Calculated properties

With HSE12, we obtain for a film, in (110) orientation, of V4WRu (around 8 angstroms thick, outermost ruthenium swapped out for iron) a computed bandgap energy of 0.00 eV. With PBEsol, we obtain for the LuCuSi (11-20) surface [P63/mmc, #194] (8.1 Å thick film) (remark: doubtful) an average DOS within approximately ±0.2 eV of the Fermi level of 0.415 states/eV per atom.